Computed values

| compound | space group | system | method | remark | result |
|---|---|---|---|---|---|
| AlIn₂NSb₂ | No. 156 | - | optB86b-vdW | - | calculated band-gap energy 0.00 eV |
| CaOs2As2 | I4/mmm | - | r2SCAN | - | formation energy from the elements -0.37 eV per atom |
| ZrHfSbN | No. 187 | - | LAK | - | density of electronic states g(E) within roughly 0.2 eV on either side of the Fermi level 0.407 states/eV per atom |
| Pd₂Ti | No. 71 | - | PBEsol | - | electrical resistivity at 300 K 14.5 uOhm cm |
| GeSi₅C₂ | No. 38 | on the lattice of SnSi5C2 | LDA | - | density of electronic states g(E) within roughly 0.2 eV on either side of the Fermi level 0.212 states/eV per atom |
| GaAlMg₃S₆ | No. 160 | - | r²SCAN+D4 | doubtful | average ε_∞ 5.323; zero-frequency electronic refractive index (directional average) 2.307 |
| AlRh₂Cd | No. 225 | on the lattice of CdRh2In | HISS | - | calculated band-gap energy 0.00 eV |
| Ga₂AuZnBa | No. 44 | - | r²SCAN+SOC | - | calculated band-gap energy 0.00 eV |